{"compound": "Zn2CuNiPd2Ti2", "space_group": "#115", "method": "HSE06", "cell volume per atom [A^3/atom]": 13.9}
{"compound": "CuTiF6", "space_group": "Fm-3m", "method": "LDA", "remark": "doubtful: it includes the strain energy of another functional's geometry", "formation energy [eV per atom]": -2.81}
{"compound": "MoTa4", "space_group": "#166", "system": "+0.75% strain applied along the [11-20] axis", "method": "r2SCAN", "cell volume per atom [A^3/atom]": 17.5}
{"compound": "CoCaAgH6", "space_group": "#216", "method": "PBEsol", "calculated band gap Eg [eV]": 1.78}
{"compound": "ordered Al0.75Ga0.25P0.5Sb0.5", "space_group": "#5", "method": "AK13", "average electron effective mass [m0]": 0.45}
{"compound": "Au2WNb2", "space_group": "#139", "method": "r²SCAN-L", "cell volume per atom [A^3/atom]": 17.4}
{"compound": "W2P3", "space_group": "#187", "method": "r2SCAN", "ρ [g/cm^3]": 9.772, "mean nearest-neighbor separation [angstrom]": 2.328, "unit-cell edge length a [angstrom]": 3.317, "lattice constant c [angstrom]": 8.216, "average W-site bond length (6 nearest neighbors) [angstrom]": 2.439}
{"compound": "LiMg5", "space_group": "#189", "method": "r2SCAN", "ρ [g/cm^3]": 1.616, "mean nearest-neighbor separation [angstrom]": 3.118, "unit-cell edge length a [angstrom]": 5.486, "lattice constant c [angstrom]": 5.065, "average Li-site bond length (12 nearest neighbors) [angstrom]": 3.140}
{"compound": "GaTiMg2", "space_group": "#123", "method": "PBEsol", "second-order elastic constant C13 [GPa]": 40.40, "second-order elastic constant C33 [GPa]": 136.1, "second-order elastic constant C44 [GPa]": 66.58, "directionally averaged bare plasma frequency [eV]": 3.791, "Drude plasma frequency for light polarized in the basal plane [eV]": 3.962, "intraband plasma energy for polarisation parallel to the c axis [eV]": 3.422}
{"compound": "SnPb3O6", "space_group": "#148", "system": "pressurized to 1.5 GPa", "method": "PBEsol0", "cell volume per atom [A^3/atom]": 13.7}
{"compound": "SnScIO6", "space_group": "#149", "method": "PBEsol", "formation energy [eV per atom]": -1.49}
{"compound": "W2BiAuO8", "space_group": "#2", "method": "rVV10", "remark": "doubtful", "hole conductivity effective mass (directional harmonic mean) [m0]": 2.941}